First-principles data

crystal	space group	system	functional	remark	result
NpAsSe	P4/nmm, no. 129	-	WC	-	density of electronic states g(E) within roughly 0.2 eV on either side of the Fermi level 1.986 states/eV per atom; spin polarization around the Fermi energy 91.10 %; max. atomic spin moment m_s 3.429 μB
AtIBr2	Cmc21	-	r2SCAN+D3(BJ)	doubtful	electron band mass 0.35 mₑ
AlGa₃BP₅	R3m, no. 160	-	BEEF-vdW	-	volume per atom 19 A^3/atom
La3Co7Pd2	R-3m	on the lattice of La3Ir7Pd2	DFT-PBEsol	-	calculated band gap E_g 0.0 eV
Ga₂S₂Te	I4₁md, no. 109	-	hybrid DFT (HSE06)	-	calculated direct band gap 3.203 eV; harmonic mean of the directional hole effective masses 1.685 mₑ
Cd₃Se₂S	Pm, no. 6	-	DFT (r2SCAN)	-	mass per unit volume 5.263 g cm⁻³; average nearest-neighbour interatomic distance 2.594 angstrom; a-axis lattice constant 7.416 angstrom; length of lattice vector b 4.282 angstrom; cell length c 10.76 angstrom; β angle of the conventional unit cell 103.3 degrees
Sc₆TeO₁₂	R3̄, no. 148	-	SOGGA11-X	-	calculated direct band gap 7.767 eV
alpha-manganese(II) sulfate	-	-3.6% biaxial strain in the (001) plane	DFT (r2SCAN)	-	calculated band gap E_g 2.8 eV
NaScS₂O₈	C2/m, no. 12	-	DFT-PBEsol	-	formation energy per atom -2.1 eV per atom
epsilon-iron monosilicide	-	-	DFT (r2SCAN)	-	volume per atom 11 A^3/atom
PdAg6	R-3m	at 10 GPa	DFT (r2SCAN)	-	volume per atom 16 A^3/atom
Ru₅CrSi₄	P4/mmm, no. 123	-	DFT (r2SCAN)	not the ground state	bulk modulus B 263 GPa
W2NiAl3	R-3m	-	EAM (force field)	doubtful: it relaxed to a cell whose proportions differ from the given one's by over 8%; without LO-TO splitting	highest optical phonon frequency at Γ 467 cm-1
Al₄CuIr₃	P4/mmm, no. 123	-	HSEsol	-	density of electronic states g(E) within roughly 0.4 eV on either side of the Fermi level 0.157 states/eV per atom
Na₄RbCsAs₂	Pmm2, no. 25	-	MACE-MPA-0 (machine-learned potential)	-	G_VRH 7.61 GPa; polycrystalline Young's modulus (Hill) 19.49 GPa; Voigt-Reuss-Hill Poisson ratio ν_VRH 0.281; longitudinal wave velocity of the polycrystalline aggregate 2.942 km s⁻¹; shear sound speed (polycrystalline) 1.623 km s⁻¹; Debye temperature from elastic constants 167.7 K
Hf₆Si₂BC	C2/m, no. 12	-	PET-OMat-S (machine-learned potential)	-	formation energy per atom -0.7 eV per atom